Computed values

HSE06 run on beta-BaZrF6 finished: magnetization M = 0.0 μ_B/atom
r2SCAN+rVV10 run on BaTiO3 (#194) finished: magnetization M = 0.0 μ_B/atom
r2SCAN run on Rb2Zr2O5 (#187) finished: magnetization M = 0.0 μ_B/atom
r2SCAN run on K2NiAs2 (#63) finished: magnetization M = 0.1 μ_B/atom